crystal	symmetry	system	method	remark	result
Ru3CuNi2Pt2	Fmmm	+2% biaxial strain parallel to (001), zero out-of-plane strain	DFT-PBEsol	-	average nearest-neighbour interatomic distance 2.647 Å; minimum first-shell distance around Ru 2.647 Å; maximum distance from Ru to its first-shell neighbors 2.685 Å
InPd	P63/mmc	-	DFT (r2SCAN)	-	density ρ 9.075 g/cm³; average nearest-neighbour interatomic distance 2.742 Å; a 4.075 Å; cell length c 5.630 Å; mean bond length between the Pd site and its 8 nearest neighbours 2.760 Å
GaCsS2-mC16	-	-	hybrid DFT (HSE06)	-	computed VBM–CBM gap 4.33 eV
Rh2V5Ta	P-4m2	-	DFT (r2SCAN)	-	V/N 14.0 A^3/atom
ZnYAlCa	P4mm	-	PET-OMat-S (machine-learned potential)	-	formation enthalpy -0.32 eV/atom
AlMnO3	R-3	-	r²SCAN+rVV10	not the ground state	formation enthalpy -2.65 eV/atom
Cd4Hg2STe5	P3m1	-1% biaxial strain in the (0001) plane	PET-OMAD-S (machine-learned potential)	-	lowest zone-center optical phonon frequency (negative if imaginary) 14.95 cm-1
AlFrS2	C2/c	-	hybrid DFT (HSE06)	-	V/N 33.0 A^3/atom
CuMgP	P63mc	-	DFT (r2SCAN)	-	density ρ 4.443 g/cm³; average nearest-neighbour interatomic distance 2.460 Å; a 3.953 Å; cell length c 6.563 Å; closest interatomic contact involving copper 2.375 Å
L10 TiGa	P4/mmm	-	WC	-	DOS near EF (about ±0.2 eV) 0.727 states/eV per atom; ⟨vF⟩ 4.108 10⁵ m/s
AgInGeTe2S2	C2	-	GW (G0W0 from PBEsol)	-	computed VBM–CBM gap 1.62 eV
Ca2N2Se	C2/c	-	DFT-PBEsol	-	polycrystalline shear wave velocity 2.204 km s⁻¹; Debye temperature from elastic constants 280.4 K